Within optB88-vdW//rev-vdW-DF2, the surface reaction Si3H8* → SiH3SiH2SiH2* + H* over MnP-structured RhSi(011), Si-terminated, axes b < a < c, with a preadsorbed Cl density of 8.8 per nm² (1.58 nm² cell) (remark: not checked against measurements) is found to have a reaction energy (each species adsorbed separately) of -1.20 eV.
Within r2SCAN meta-GGA, a Zn atom (bonded to 4 O; 3.51 Å from the defect) at an O vacancy with one H 3.8 Å away (charge -1; as H on metal; the missing O was bonded to 2 Ga and 1 Zn; the metals nearest to the vacant site are Zn at 1.7 Å, Ga at 1.8 Å, Zn at 2.1 Å, Zn at 2.4 Å and Zn at 2.8 Å) in non-crystalline Ga-Zn oxide of metal composition Ga:Zn = 1:2 (remark: not checked against measurements; a learned potential made the glass; metals trap two of the electrons, and in HSE06 such forms are almost never as stable as charge +1; without the cell's charged background, about 0.2 eV higher per unit of positive charge; with the core hole its sign may differ) is found to have an initial-state Zn 1s binding-energy shift (relative to its element's mean in the defect-free film) of -0.33 eV and an initial-state Zn 1s binding-energy shift (relative to the same atom without the defect) of -0.08 eV.
The F_O–B_Mg center in rocksalt MgO (charge -1, spin 1/2, about Cs symmetry, nucleus: O with 6 Mg at 2.09 to 2.13 Å, 3.02 Å from the atom with the most spin, mean of 2 alike) was studied in HSE06 hybrid DFT, where its net p spin on the atom (in its PAW sphere) equals 0.006 electrons.
Within HSE06 hybrid DFT, the Ta_Hf–Sc_Hf center in HfO2 [Pca21, orthorhombic] (charge +1, spin 1/2, about C1 symmetry, nucleus: O with 1 Sc at 2.15 Å and 2 Hf at 2.24 Å, with the most spin) (remark: the electron may be partly the host's own) is found to have an isotropic ¹⁷O hyperfine coupling a of -47.6 MHz, an axial ¹⁷O hyperfine coupling b (A∥ = a + 2b) of -122 MHz, a quadrupole coupling eQVzz/h of ¹⁷O of -13.8 MHz, a field-gradient asymmetry η of 0.06, a net spin on the atom (in its Voronoi cell) of 0.816 electrons and a net s spin on the atom (in its PAW sphere) of 0.012 electrons.
The V_As–Be_Ga center in zincblende GaAs [F-43m, cubic] (charge +2, C3v symmetry) was studied in HSE06 at r²SCAN's lattice, where its mean distance from Be to 3 As neighbours (for the defect's Be, 64-site cell, one k-point) equals 2.207 Å.
Within r2SCAN meta-GGA, an O atom (bonded to 3 Ga; 2.96 Å from the defect) at an O vacancy holding two H (charge +2; as one H on metal and a hydroxyl; the missing O was bonded to 3 Ga; nearest metals Ga at 1.8 Å, Ga at 2.3 Å, Ga at 2.7 Å, Ga at 3.0 Å and Ga at 3.0 Å) in non-crystalline In-Ga oxide of metal composition In:Ga = 1:2 (remark: not checked against measurements; a learned potential made the glass; without the cell's charged background, about 0.2 eV higher per unit of positive charge; with the core hole its sign may differ) is found to have an initial-state O 1s binding-energy shift (relative to its element's mean in the defect-free film) of 0.33 eV and an initial-state O 1s binding-energy shift (relative to the same atom without the defect) of 0.14 eV.
A Si atom (bonded to C and 3 Cl) of intact adsorbed SiMeCl3 on clean (111) surface of rhodium (coverage 1.01 per nm²) was studied in r²SCAN+rVV10 (remark: at best metastable, as a reacted form is lower), where its bond length Si-C equals 1.83 Å, its shortest bond length Si-Cl equals 2.03 Å, its longest bond length Si-Cl equals 2.07 Å and its height above the adsorbate-free surface's top heavy atom equals 3.6 Å.
Al on Si's site next to a vacancy of O in Si2N2O [Cmc21] (in its lowest form at each charge) was studied in DD-r²SCAN (remark: not checked against measurements), where its lowest principal value of the elastic dipole (positive if it expands the crystal) (charge -1, Fermi level at the valence band top) equals -4.7 eV, its middle principal value of the elastic dipole (positive if it expands the crystal) (charge -1, Fermi level at the valence band top) equals 2.3 eV and its highest principal value of the elastic dipole (positive if it expands the crystal) (charge -1, Fermi level at the valence band top) equals 5.6 eV.
Within HSE06 hybrid DFT, a vacancy of Ge in rutile GeO2 [P42/mnm] (net spin 2 μB at charge -2 and 1 μB at charge -3) is found to have a mass-weighted displacement ΔQ between the charge states (-2/-3) of 2.30 amu^½ Å and a largest displacement of an atom between the charge states (-2/-3) of 0.17 Å.
Within DD-PBE0 + transition-state theory with r²SCAN prefactors, interstitial O in amorphous In2O3 (mean over sites) (remark: a learned potential made the glass; not checked against measurements; it may sooner change its charge at most sites; a lower hop is often missed) is found to have a log10 of the lowest-barrier hop's rate per second (charge 0, the O-O bond passes to another pair of O, at 100 °C) of -5.2, a log10 of the lowest-barrier hop's rate per second (charge 0, the O-O bond passes to another pair of O, at 250 °C) of 0.0 and a log10 of the lowest-barrier hop's rate per second (charge 0, the O-O bond passes to another pair of O, at 400 °C) of 2.9.
Within PBEsol on HSE06 geometries, Li on Ga's site next to Si on Ga's site in wurtzite GaN [P63mc] (charge +1, spin 1, about C1 symmetry, nucleus: Ga with 4 N at 1.92 to 1.98 Å, 1.94 Å from the atom with the most spin) (remark: the isotropic part lacks core polarization) is found to have an isotropic ⁶⁹Ga hyperfine coupling a of -36.8 MHz and an axial ⁶⁹Ga hyperfine coupling b (A∥ = a + 2b) of 0.75 MHz.
the aqueous cleavage of the Si-O bond of SiF3-OSiH3 (a cluster model of SiO2) by F⁻ (2 further explicit waters, etchant at 1 mol/L, associative path) was studied in ωB97M-V/SMD//B3LYP-D4 (remark: this method missed its lab check), where its Gibbs energy of the product complex relative to the separated reactants (25 °C) equals -36.8 kJ/mol.
Within collision-limit rate theory on r²SCAN-D4//ωB97X-D3(BJ), Ga(OH)F2 + H2O → Ga(OH)2F + HF (gas-phase protonolysis) (remark: the same calculation in ωB97M-V missed its lab check on rates; no saddle was found, and the real rate may be far lower) is found to have a log10 of an upper bound on the rate constant in cm³ molecule⁻¹ s⁻¹ (100 °C, high-pressure limit) of -13.0, a log10 of an upper bound on the rate constant in cm³ molecule⁻¹ s⁻¹ (200 °C, high-pressure limit) of -12.3, a log10 of an upper bound on the rate constant in cm³ molecule⁻¹ s⁻¹ (300 °C, high-pressure limit) of -11.8 and a log10 of an upper bound on the rate constant in cm³ molecule⁻¹ s⁻¹ (400 °C, high-pressure limit) of -11.5.
decomposition of adsorbed Al(C2H5)2F to adsorbed Al(C2H5)F and adsorbed C2H5 on Al/Ru-terminated RuAl(110) was studied in optB88-vdW//rev-vdW-DF2 (remark: this method puts whole depositions too far uphill), where its reaction energy (each species adsorbed separately) equals -0.13 eV.
OH⁻-induced splitting of MoO2(OH)-OMoO2OH (MoO3 model cluster) at its Mo–O bond under aqueous conditions (1 further explicit water, etchant at 1 mol/L, hydrolysis) was studied in LC-ωPBE-D3(BJ)/SMD//B3LYP-D4 (remark: this method missed its lab check; includes the metal's uptake of water; the metal may hold too few waters; with so few waters the separated reactants lie too high, so the etchant seems too reactive; forms with a further bridge, which can be much lower, were left out), where its Gibbs energy of the reactant complex relative to the separated reactants (25 °C) equals -102.0 kJ/mol, its Gibbs energy of the transition state relative to the separated reactants (Mo-O breaks, 25 °C) equals -87.7 kJ/mol and its Gibbs energy of the product complex relative to the separated reactants (25 °C) equals -98.4 kJ/mol.
Within r²SCAN on r²SCAN+rVV10 geometries, a surface Ru atom (bonded to 9 Ru, and to C of the adsorbate; 1.1 Å below the adsorbate-free surface's top heavy atom) beside intact adsorbed CF on Ru(0001)-p(2×2)-O (θ = 1/4, hcp sites) (coverage 0.99 per nm²) (remark: at best metastable, as a reacted form is lower) is found to have a Bader charge of Ru (ground state) of 0.13 e and a Bader charge of Ru (with the core hole, counting its charge) of -0.19 e.
S on O's site next to Zr on Si's site in alpha-quartz SiO2 [P3221] (charge +3, spin 1/2, about C1 symmetry) was studied in HSE06 hybrid DFT, where its net spin on all the O atoms equals 0.27 electrons, its net spin on all the S atoms equals 0.72 electrons, its net spin on all the Si atoms equals 0.00 electrons and its net spin on all the Zr atoms equals 0.00 electrons.
Within harmonic transition-state theory on r²SCAN+rVV10//rev-vdW-DF2, the reaction Al(iPr-amd)(C2H5)2* → Al(iPr-amd)(C2H5)* + C2H5* on Al-terminated NiAl(100) (iPr-amd: N,N'-diisopropylacetamidinate) (remark: the same calculation in rev-vdW-DF2 missed its lab check on barriers) is found to have a log10 of the backward rate constant in s⁻¹ (300 °C, per site at unit coverages) of -0.1 and a log10 of the reaction probability per collision from the gas (300 °C) of 0.0.
the reaction Ir(CH2CHCHCH2)Cp(g) + 1/2 CH3CH(CH3)OH(g) → Ir(s) + CpH(g) + CH2CHCHCH2(g) + 1/2 CH3C(CH3)O(g) was studied in RPBE//rev-vdW-DF2 (remark: this method missed its lab check, putting depositions too far uphill), where its electronic reaction energy equals -0.35 eV, its reaction free energy with each gas at 1 bar (200 °C) equals -1.38 eV, its reaction free energy with each gas at 1 bar (300 °C) equals -1.57 eV and its reaction free energy with each gas at 1 bar (400 °C) equals -1.76 eV.
Ti on Si's site at the C core of the 90° Shockley partial in SiC [F-43m] (Burgers vector 1/6⟨112⟩, line along ⟨110⟩, glide plane (111), core structure: glide set, with the double-period reconstruction, one defect per 12.3 Å of line) was studied in r2SCAN meta-GGA, where its distance from Ti to its nearest atom (in the bulk, charge 0) equals 2.00 Å, its Löwdin charge of Ti (in the bulk, charge 0) equals 1.16 e and its relaxation volume (in the bulk, charge 0) equals 5.3 Å³.
interstitial O near the interface of SiO2 on the polar faces of Al0.25Ga0.75N (2.4 Å into the Al0.25Ga0.75N from interface 2, the N face, (000-1), of Al0.25Ga0.75N against SiO2, bonded to 2 Al + 2 Ga at charge +2, bonded to 2 Al + 1 Ga at charge -2) was studied in TASK (remark: one site in one model; includes a wider rearrangement of the stack; not converged with the cell's size; an unsure charge correction; the same calculation in HSE06 missed its lab check), where its transition level above valence band of Al0.25Ga0.75N (0/-2) equals 1.75 eV.
The band of the rock of CH3 bonded to N (the 3rd highest in wavenumber of 3 such; one mode per cell) at the reacting site after the step SiMe3* → SiMe2* + Me* (earlier: SiMe3(NMe2) dissociates at its bond to NMe2) on clean (111) surface of aluminum (1.1 nm² cell) was studied in GGA-PBEsol (remark: not checked against measurements; the product may have lower forms), where its infrared intensity (per cell, field normal to the surface) equals 0.0 km/mol.
the reaction MoOCl4* → MoOCl3* + Cl* on Mo(321) precovered with 7.2 CO per nm² (1.11 nm² cell) was studied in rev-vdW-DF2 (remark: this method missed its lab check on clean surfaces' barriers; the layer rearranges into a higher form than its reference, and a lower one may exist; any barrier to entering the layer is left out), where its energy of the transition state relative to the gas-phase reactant equals -4.15 eV.
Within RPBE//r²SCAN+rVV10, the etch step (*Ge)GeF3 + *Ge-F → *Ge + *Ge + GeF4(g) (GeF4 leaving, with a neighbour's F; once the site has reacted with 2 F2) on Ge(110), with one F on each top Ge atom (1.36 nm² cell) (remark: r2SCAN+rVV10 missed its lab check on desorption; may include the relief of strain in an etched pit; other bonds change too) is found to have a reaction energy (to the separated products) of -1.31 eV.
Interstitial Pd in FeSi-type RuSi [P213] was studied in r²SCAN with HSE06 band edges (remark: an unsure finite-size correction; a lower state may be missing; this method missed its lab check on levels), where its zero phonon line (hole capture at charge -1) equals 0.48 eV.
Within transition-state theory with Eckart tunneling on ωB97M-V//ωB97X-D3(BJ), the gas-phase ligand exchange TiCpCl3 + AlH3 → TiHCl3 + AlH2Cp (remark: not checked against measurements; in ωB97M-V at 300 °C it's limited by the products' separation, so only an upper bound; one step's saddle wasn't found in DFT) is found to have a log10 of the reaction probability per collision (100 °C, high-pressure limit) of -13.3, a log10 of the reaction probability per collision (200 °C, high-pressure limit) of -10.2, a log10 of the reaction probability per collision (300 °C, high-pressure limit) of -8.4 and a log10 of the reaction probability per collision (400 °C, high-pressure limit) of -7.6.
oxygen interstitial near the heterointerface of an amorphous HfO2 film on amorphous In2O3 (6.8 Å into the amorphous In2O3 from interface 1, bonded to 1 In + 2 O at charge +2, bonded to 4 In at charge -2) was studied in HISS (remark: one site in one model; the glass itself may hold the carrier; includes a wider rearrangement of the stack; the defect moves or rebonds away from this site; its depth differs with its charge; the same calculation in HSE06 missed its lab check), where its transition level above valence band of amorphous In2O3 (0/-2) equals 2.67 eV.
Within collision-limit rate theory on PBE0-D3(BJ)//ωB97X-D3(BJ), the gas-phase ligand exchange Co(tmeda)Cl2 + SiH3N(CH3)2 → Co(N(CH3)2)(tmeda)Cl + SiH3Cl (tmeda: tetramethylethylenediamine) (remark: not checked against measurements; no saddle was found, and the real rate may be far lower) is found to have a log10 of an upper bound on the rate constant in cm³ molecule⁻¹ s⁻¹ (100 °C, high-pressure limit) of -23.0, a log10 of an upper bound on the rate constant in cm³ molecule⁻¹ s⁻¹ (200 °C, high-pressure limit) of -20.3, a log10 of an upper bound on the rate constant in cm³ molecule⁻¹ s⁻¹ (300 °C, high-pressure limit) of -18.5 and a log10 of an upper bound on the rate constant in cm³ molecule⁻¹ s⁻¹ (400 °C, high-pressure limit) of -17.3.
Within HSE06 hybrid DFT, Sc on Hf's site in HfZrO4 [P-1] (an ordered alloy) (remark: less sure for a partly filled d or f shell; the host's gap may be too narrow; not checked against measurements) is found to have a transition level above valence band (+1/-1) of 0.96 eV and a transition level below conduction band (+1/-1) of 4.48 eV.
Al on Ga's site with added H near the interface of amorphous Al2O3 on β-Ga2O3(-201) (7.0 Å into the β-Ga2O3 from interface 1) was studied in HSE06 hybrid DFT (remark: one site in one model; shallow levels aren't counted; its depth differs with its charge), where its stable charge across the gap of β-Ga2O3 equals 1 e.
Within RPBE//rev-vdW-DF2, the reaction CoCl2* + Al* → AlCl* + CoCl* on Al/Co-terminated CoAl(110) precovered with 14.3 Al per nm² (0.91 nm² cell) (remark: an adsorbed state may be short-lived; it may split as it lands; the barrier may be too low, as DFT didn't follow the whole path; DFT didn't follow the whole path) is found to have an activation barrier from the separately adsorbed reactants of 0.12 eV.
C replacing O, with added H, close to the interface of the a-SiO2/a-InGaZnO4 heterostructure, model no. 2 (6.6 Å into the amorphous InGaZnO4 from interface 1) was studied in HSE06 hybrid DFT (remark: one site in one model; the defect moves or rebonds away from this site; its depth differs with its charge; this method missed its lab check), where its isotropic C-13 hyperfine coupling of the atom with the most spin (charge state +4) equals 168.1 MHz.